Calculations on Cd2Rb2Se2Te [C2/m] with r2SCAN+rVV10 yield a mean atoms-in-molecules (AIM) basin volume for Rb of 29.5 Å^3, a mean atoms-in-molecules (AIM) basin volume for Cd of 22.5 Å^3, a mean atoms-in-molecules (AIM) basin volume for Te of 50.9 Å^3 and a mean atoms-in-molecules (AIM) basin volume for Se of 38.9 Å^3.
With r2SCAN, we obtain for MgAu5 [C2/m] a mean atoms-in-molecules (AIM) basin volume for Mg of 5.7 Å^3 and a mean atoms-in-molecules (AIM) basin volume for Au of 19.8 Å^3.
With r2SCAN+rVV10, we obtain for CsVH2Br8 [P-1] a mean atoms-in-molecules (AIM) basin volume for Cs of 36.7 Å^3, a mean atoms-in-molecules (AIM) basin volume for V of 8.9 Å^3, a mean atoms-in-molecules (AIM) basin volume for H of 4.5 Å^3 and a mean atoms-in-molecules (AIM) basin volume for Br of 34.6 Å^3.
Calculations on K2P2PdS6 [Pnma] with r2SCAN+rVV10 yield a mean atoms-in-molecules (AIM) basin volume for K of 22.2 Å^3, a mean atoms-in-molecules (AIM) basin volume for Pd of 19.7 Å^3, a mean atoms-in-molecules (AIM) basin volume for P of 10.6 Å^3 and a mean atoms-in-molecules (AIM) basin volume for S of 31.2 Å^3.
With r2SCAN, we obtain for the Ba-Pd-Zn compound BaPd2Zn2 [Fddd] a mean atoms-in-molecules (AIM) basin volume for Ba of 27.3 Å^3, a mean atoms-in-molecules (AIM) basin volume for Pd of 24.1 Å^3 and a mean atoms-in-molecules (AIM) basin volume for Zn of 18.2 Å^3.
With r2SCAN+rVV10, we obtain for FOSb [Pbca] a mean atoms-in-molecules (AIM) basin volume for Sb of 19.6 Å^3, a mean atoms-in-molecules (AIM) basin volume for O of 13.5 Å^3 and a mean atoms-in-molecules (AIM) basin volume for F of 15.2 Å^3.
With r2SCAN+rVV10, we obtain for FNPd [P-1] a mean atoms-in-molecules (AIM) basin volume for Pd of 16.4 Å^3, a mean atoms-in-molecules (AIM) basin volume for N of 10.9 Å^3 and a mean atoms-in-molecules (AIM) basin volume for F of 13.5 Å^3.
With r2SCAN+rVV10, we obtain for NiVTe2 [Pmna] a mean atoms-in-molecules (AIM) basin volume for Ni of 12.6 Å^3, a mean atoms-in-molecules (AIM) basin volume for V of 11.2 Å^3 and a mean atoms-in-molecules (AIM) basin volume for Te of 31.8 Å^3.